DFT results

* La2Al3Si [Pmm2]: RPBE RPBE adsorption energy of O -2.166 eV
* Sm2Cd7(0001) slab [P-3m1]: RPBE (remark: relaxed again to a volume 8% larger than its try's) RPBE adsorption energy of O 0.10 eV, RPBE adsorption energy of CO -0.66 eV, relative adsorption energy Ead(O) − Ead(CO) at the RPBE level 0.75 eV
* cubic Laves phase SrPd2(111) slab [Fd-3m]: RPBE RPBE adsorption energy of O -0.64 eV, RPBE adsorption energy of C 2.36 eV, difference in energy of adsorption (C minus O) at the GGA-RPBE level 2.994 eV
* Hf2Mo2C3 [C2/m], (31-1) surface: RPBE RPBE adsorption energy of O -1.553 eV
* Ti2TaMo2(11-20) slab [R-3m]: RPBE RPBE adsorption energy of O -2.753 eV
* cubic GaMo4S8(100) slab: RPBE RPBE adsorption energy of O 0.74 eV, RPBE adsorption energy of C 3.66 eV, difference in energy of adsorption (C minus O) at the GGA-RPBE level 2.926 eV
* MgZn3Te4(102) slab [I-42m]: RPBE (remark: relaxed again to a volume 9% larger than its try's) RPBE adsorption energy of O 1.26 eV, RPBE adsorption energy of S 0.36 eV, difference in energy of adsorption (O minus S) at the GGA-RPBE level 0.896 eV
* ZrTiW4(110) slab [F-43m]: RPBE RPBE adsorption energy of O -2.77 eV, RPBE adsorption energy of C -0.17 eV, difference in energy of adsorption (C minus O) at the GGA-RPBE level 2.61 eV